With rSCAN, we obtain for TaAu$_{2}$ [Immm] a D(E) averaged from about 0.2 eV below to about 0.2 eV above E$_{F}$ of 0.371 states/eV per atom and a mean magnitude of the group velocity on the Fermi surface of 5.030 10⁵ m/s.
Calculations on rhombohedral Bi [R-3m] with TASK yield a D(E) averaged from about 0.2 eV below to about 0.2 eV above E$_{F}$ of 0.035 states/eV per atom.
Calculations on IrAgPtNiAl$_{4}$ [Pmmm] with r²SCAN yield a D(E) averaged from about 0.2 eV below to about 0.2 eV above E$_{F}$ of 0.306 states/eV per atom.
With HSE, we obtain for hexagonal niobium diboride a D(E) averaged from about 0.2 eV below to about 0.2 eV above E$_{F}$ of 0.269 states/eV per atom and a mean magnitude of the group velocity on the Fermi surface of 10.46 10⁵ m/s.
With WC, we obtain for Sr4GaSi3 [Pmm2] (-0.5% uniaxial strain along [001]) a D(E) averaged from about 0.2 eV below to about 0.2 eV above E$_{F}$ of 0.349 states/eV per atom.
Calculations on Ta$_{3}$Zr$_{2}$Fe$_{2}$ [C2/m] ((001) in-plane biaxial strain of +2.4%) with AM05 yield a D(E) averaged from about 0.2 eV below to about 0.2 eV above E$_{F}$ of 1.034 states/eV per atom.
With r²SCAN+rVV10, we obtain for Hf$_{2}$MoS$_{6}$ [R$\bar{3}$] (under an applied pressure of 2 GPa) (remark: doubtful) a D(E) averaged from about 0.2 eV below to about 0.2 eV above E$_{F}$ of 0.328 states/eV per atom.
Calculations on TmAgTe2 [R-3m] with GGA-PBEsol (remark: doubtful) yield a D(E) averaged from about 0.2 eV below to about 0.2 eV above E$_{F}$ of 2.523 states/eV per atom.
With DFT-LDA, we obtain for CaRhF$_{6}$ [R$\bar{3}$] a D(E) averaged from about 0.2 eV below to about 0.2 eV above E$_{F}$ of 0.914 states/eV per atom, a degree of spin polarisation around E$_{F}$ of -95.22 % and a maximum local spin moment of 0.644 Bohr magnetons.
Calculations on Pb2SnCd2Se5 [I4mm] with GGA-PBEsol yield a D(E) averaged from about 0.2 eV below to about 0.2 eV above E$_{F}$ of 0.149 states/eV per atom.
With r²SCAN, we obtain for TaMn$_{2}$Ga [P4/mmm] ((001) in-plane biaxial strain of +2.4%) (remark: doubtful: it relaxed to a cell whose proportions differ from the given one's by over 8%) a D(E) averaged from about 0.2 eV below to about 0.2 eV above E$_{F}$ of 0.581 states/eV per atom, a mean magnitude of the group velocity on the Fermi surface of 3.336 10⁵ m/s, a degree of spin polarisation around E$_{F}$ of 39.86 %, a maximum local spin moment of 2.714 Bohr magnetons, a strain energy E$_{s}$ of -4.855 meV per atom and a ⟨σ$_{∥}$⟩ (tension positive) of -1.220 GPa.
Calculations on TaIr$_{3}$Al$_{2}$ [P4/mmm] (under an applied pressure of 5 GPa) with TPSS yield a D(E) averaged from about 0.2 eV below to about 0.2 eV above E$_{F}$ of 0.261 states/eV per atom.
With optB88-vdW, we obtain for CaRh$_{3}$Ga$_{2}$ [P6/mmm] a D(E) averaged from about 0.2 eV below to about 0.2 eV above E$_{F}$ of 0.502 states/eV per atom.
Calculations on Mo2CrMn [Fm-3m] with GGA-PBEsol yield a D(E) averaged from about 0.2 eV below to about 0.2 eV above E$_{F}$ of 1.007 states/eV per atom, a mean magnitude of the group velocity on the Fermi surface of 3.222 10⁵ m/s, an isotropic Young's modulus in the Voigt–Reuss–Hill (VRH) scheme of 283.9 GPa, an elastic stiffness coefficient c$_{11}$ of 449.8 GPa, an elastic stiffness coefficient c$_{12}$ of 199.7 GPa and an elastic stiffness coefficient c$_{44}$ of 95.64 GPa.
Calculations on RbMgInTe$_{2}$ [Cmme] (constrained to the RbMgAuTe$_{2}$ lattice) with r²SCAN yield a D(E) averaged from about 0.2 eV below to about 0.2 eV above E$_{F}$ of 0.354 states/eV per atom.
Calculations on TiRu$_{2}$Ni [P4/mmm] (constrained to the WRu$_{2}$Ni lattice) with rMS-RPBEl yield a D(E) averaged from about 0.2 eV below to about 0.2 eV above E$_{F}$ of 0.974 states/eV per atom, a mean magnitude of the group velocity on the Fermi surface of 3.958 10⁵ m/s and a maximum local spin moment of 0.000 Bohr magnetons.